Simulation summary

compound; system; theory; remark; result
As2Se3 glass; reaction As-Se + HCl → As-Cl + H-Se of one molecule with one As-Se bond, at one 2.41 Å bond picked as typical, with the attacked As bonded to 3 Se, and the leaving Se to 2 As at an angle of 93° to the bond; PBE0-D3(BJ) on r2SCAN+rVV10 geometries; "a learned potential made the glass; the highest of 2 saddles"; theoretical Eg (Γ point, TS) 2.58 eV
Hf2Si2O5N2 glass; reaction Si-O + HCl → Si-Cl + H-O of one molecule with one Si-O bond, at one 1.6 Å bond picked for a low transition state and for a low product, with the attacked Si bonded to 3 O and 1 N, and the leaving O to 1 Si and 1 Hf at an angle of 137° to the bond; PBE0-D3(BJ) on r2SCAN+rVV10 geometries; a learned potential made the glass; "theoretical Eg (Γ point, unreacted cell without the molecule) 4.96 eV; theoretical supercell band gap at Γ with the unreacted molecule nearby 4.98 eV"